GLLB-SC predicts that Hg2Zn4S3Se3 (space group P3m1) has a hole mass (harmonic mean over directions) of 0.286 m_e.